Calculations on orthorhombic Al3 Cu2 Hf1 Ni1 Sc2 [Ima2] with DFT-PBEsol yield a formation energy per atom of -0.5 eV per atom.
With DFT-HSE06, we obtain for MgZnPbMnO6 [R3] (remark: doubtful: it includes the strain energy of another functional's geometry) a formation energy per atom of -1.6 eV per atom.
Calculations on hexagonal Sc$_{6}$RuSe$_{2}$ (scandium ruthenium selenide) [P$\bar{6}$2m] with mBEEF yield a formation energy per atom of -0.9 eV per atom.
Calculations on PdInF6 [P21/c] with DFT-r2SCAN yield a formation energy per atom of -2.1 eV per atom.
Calculations on orthorhombic C$_{7}$H$_{9}$N [Fdd2] with r²SCAN+D3(BJ) yield a formation energy per atom of -0.1 eV per atom.
With SevenNet-l3i5 (machine-learned potential), we obtain for orthorhombic Sc-Ru-Pd compound Sc$_{6}$Ru$_{3}$Pd$_{2}$ [Immm] a formation energy per atom of -0.7 eV per atom.
Calculations on orthorhombic Rh$_{3}$B$_{2}$ (rhodium boride) [Imma] with DFT-PBEsol yield a formation energy per atom of -0.3 eV per atom.
Calculations on orthorhombic Ru-Pt compound Ru$_{3}$Pt$_{5}$ [Cmmm] with PET-OMat-S (machine-learned potential) yield a formation energy per atom of 0.1 eV per atom.
Calculations on trigonal Mo2 S5 Te3 W2 [P3m1] with r²SCAN+D3(BJ) yield a formation energy per atom of -0.7 eV per atom.
With DFT-r2SCAN, we obtain for monoclinic Ta-Cu-Ag-Ga compound Ta$_{4}$CuAgGa$_{2}$ [Pm] a formation energy per atom of 0.0 eV per atom.
With optB88-vdW, we obtain for tetragonal Pd-In compound PdIn$_{5}$ [P4/mmm] (remark: doubtful: it includes the strain energy of another functional's geometry) a formation energy per atom of -0.1 eV per atom.
Calculations on ordered Ba0.5Sr0.5HfO3 [#225] with DFT-PBEsol yield a formation energy per atom of -3.5 eV per atom.
With DFT-HSE06, we obtain for tetragonal Mn-Ir compound MnIr$_{8}$ [I4/mmm] a formation energy per atom of -0.1 eV per atom.
With DFT-PBEsol, we obtain for monoclinic Mn$_{3}$Ni$_{2}$IrSi$_{6}$ (manganese nickel iridium silicide) [C2/m] a formation energy per atom of -0.5 eV per atom.
Calculations on tetragonal Au-Ni compound Au$_{3}$Ni$_{5}$ [I$\bar{4}$m2] with DFT (LDA) (remark: doubtful: it includes the strain energy of another functional's geometry) yield a formation energy per atom of 0.1 eV per atom.
With DFT-HSE06, we obtain for HfO2 [Pbca] (remark: doubtful: it includes the strain energy of another functional's geometry) a formation energy per atom of -3.7 eV per atom. In experiments on HfO2 (monoclinic, P21/c), the formation enthalpy is -1113 kJ/mol (298 K).